Simulation summary

Q: What does rVV10 give for C6H6 [Pbca, orthorhombic] (+2.25% biaxial strain in the (010) plane, other dimensions held) (remark: doubtful: the cell isn't fully relaxed)?
A: The hole mass (harmonic mean over directions) is 2.483 m_e, the energy relative to the unstrained cell is 0.625 meV/atom and the mean in-plane stress, positive in tension is 0.435 GPa.